Computed values

Compound & Symmetry & System & Theory & Remark & 300 K Seebeck coefficient when doped to 1e+18 carriers per cubic centimeter [μV K⁻¹] & 300 K Seebeck coefficient when doped to 1e+19 carriers per cubic centimeter [μV K⁻¹] & 300 K Seebeck coefficient when doped to 1e+20 carriers per cubic centimeter [μV K⁻¹] & 300 K Seebeck coefficient when doped to 1e+21 carriers per cubic centimeter [μV K⁻¹] \\
\hline
Ag5F2S4V & Amm2, No. 38 & electrons in the conduction band & r2SCAN + spin-orbit coupling & The undoped crystal's own electrons and holes change the coefficient by 10 μV/K or more up to 10¹⁹ per cm³ at 600 K and up to 10²⁰ at 900 K, and the second set's often at heavier doping and lower temperature too. Those values, of which some even have their sign reversed, hang on the gap, and on giving electrons and holes the same relaxation time. r2SCAN usually makes a gap too narrow. HSE06 gives these bands a gap of 1.10 eV & -481 & -286 & -119 & -46 \\